First-principles data

Calculations on Li2In (I4/mmm, No. 139) with optB88-vdW yield a formation energy of -0.28 eV per atom. Calculations on In2IBr (P-1) with optPBE-vdW yield a formation energy of -0.69 eV per atom. Calculations on SrPt4In (F-43m, No. 216) with r²SCAN yield a formation energy of -0.69 eV per atom. With PET-OMat-S (machine-learned potential), we obtain for Pt2CdGa (P4/mmm, No. 123) a formation energy of -0.48 eV per atom.